When an O atom (bonded to 2 In and 1 Zn; 3.64 Å from the defect) at an O vacancy holding one H (charge +1; as H on metal; the missing O was bonded to 3 In and 1 Zn; nearest metals In at 2.1 Å, In at 2.3 Å, In at 2.4 Å, Zn at 2.4 Å and Zn at 3.0 Å) in amorphous InGaZnO4 is calculated with r2SCAN (remark: such values missed their lab check; a learned potential made the glass), the C_Q (e²qQ/h) of ¹⁷O is 4.85 MHz and the asymmetry η_Q of the quadrupole coupling tensor is 0.63. When MoOCl4 adsorbed on α-cristobalite SiO2(101) with 4.9 single silanols per nm² (coverage 0.61 per nm², intact) is calculated with r²SCAN+rVV10, the deformation energy of the surface is 0.10 eV, the adsorbate deformation energy is 0.14 eV, the interaction energy of the deformed adsorbate and surface is -1.18 eV, the nonlocal correlation contribution to the adsorption energy (dispersion) is -0.40 eV, the ZPE change on adsorption is 0.02 eV and the highest harmonic vibrational frequency of the adsorbate is 1049 cm-1. When a complex of substitutional Al and C at an interstitial site in diamond cubic Si (charge -1, Cs symmetry, local vibrational mode: the 2nd highest of 3) is calculated with HSE06 at r²SCAN's lattice, the harmonic wavenumber for a supercell of 64 lattice sites with single-k-point sampling is 784 cm-1. When tetragonal (P42/nmc) HfO2 with Y on 12.5% of the cation sites and compensating vacancies on 3.12% of the O sites, with the dopants filling adjacent cation planes in turn, normal to the polar phase's c axis (stress-free, Hf28Y4O62 cell) is calculated with PBEsol (remark: the same calculation in r2SCAN+rVV10 missed its lab check; the tetragonal cell is distorted, and is tetragonal only on average), the tr(ε^S)/3 (static, relative) is 29.8, the lowest principal static κ at fixed strain is 24.8, the median principal value of the static relative permittivity tensor, constant strain is 31.7 and the highest principal component of the static clamped-strain permittivity is 32.7. When a C atom (in C6H16HfN2; bonded to 3 H and N; C-N 1.47 Å) of the adsorbed product of the step O-H* + O-Hf(NEtMe)3* → (O)2Hf(NEtMe)2* + HNEtMe (earlier: Hf(NEtMe)4 binds at O-H and loses NEtMe as HNEtMe) on hydroxylated monoclinic HfO2(-111), with 2.3 terminal OH and 2.3 bridging OH per nm² (coverage 0.76 per nm²) is calculated with HSE06 ΔSCF on r²SCAN+rVV10 geometries (remark: its lab check passed, but had no case like this; the product may have lower forms), the E_B(C 1s) (adsorbate-free surface E_vac = 0, calibrated to one experimental line) is 289.82 eV. When the N_O defect in a-In-Ga-O (In/Ga = 1/1) (0 charge state, N coordinated by two Ga (1.99, 2.03 Å) and one In (2.15 Å)) is calculated with r2SCAN (remark: a learned potential made the glass), the Bader charge of that N is -1.16 e. We ran r²SCAN+rVV10 on a slab model of the orthorhombic Pca21 Hf0.5Zr0.5O2 (001) surface (free-standing, 3 cation layers) (spontaneous polarization along c, Hf/Zr/Hf/Zr plane sequence, bare slab) (remark: not checked against measurements; it may have no barrier to the lower form; only metastable) and found that its cation interlayer distance d_1,2, counted from the positive polar face is 2.450 Å and its cation interlayer distance d_2,3, counted from the positive polar face is 2.517 Å. We ran HSE06 ΔSCF on r²SCAN+rVV10 geometries on a C atom (in C12H30HfN3; bonded to 3 H and C; one of 6 alike) of the adsorbed product of the step O-H* + Hf(NEt2)4 → O-Hf(NEt2)3* + HNEt2 on hydroxylated α-Al2O3(0001), with 15.3 bridging OH per nm² (coverage 0.73 per nm²) (remark: not checked against measurements; the product may have lower forms) and found that its core-level C 1s binding-energy shift (relative to C bonded to 3 H and C in gaseous Hf(NEt2)4) is -1.30 eV.